First-principles data

Al (Fm-3m), cleavage through a sheet of Se on Al sites in the (111) plane, 3.63 Se per nm² or 1 per 4 primitive cells of the plane, neutral cell, cut between atomic planes 2.30 Å apart
functional: RPBE on rescaled r²SCAN geometries
remark: not checked against measurements
change in the rigid work of separation per Se atom (from the pure crystal's): -0.94 eV
peak traction (in rigid separation, estimated at r2SCAN's peak opening): 7.51 GPa
relative change in the peak traction (from the pure crystal's, estimated at r2SCAN's peak opening): -30.5 %